Computed values

Al<sub>5</sub>PSb<sub>4</sub> (space group Cm, monoclinic), S<sub>P</sub> defect, substitution level 1/5
functional: HSE06
remark: doubtful: it includes the strain energy of another functional's geometry
substitution energy: 0.54 eV